BaPtSi3 (space group I4mm); r2SCAN (remark: without LO-TO splitting); highest zone-center phonon frequency: 335 cm⁻¹
MgZn3Te4 (space group P3m1); PBEsol; lowest optical phonon at the zone centre (negative if imaginary): 29.15 cm⁻¹; mean lattice thermal conductivity at 300 K: 9.520 W/(m K); lattice thermal conductivity across the c axis at 300 K: 10.44 W/(m K); mean lattice thermal conductivity at 300 K with a single isotope of each element: 9.793 W/(m K)
Cu2SnBr6 (space group R-3); LDA; bulk modulus: 22 GPa
CsCaSCl (space group R3m, no. 160), lattice fixed to that of CaTlSCl; rVV10 (remark: without LO-TO splitting); highest zone-center phonon frequency: 278 cm⁻¹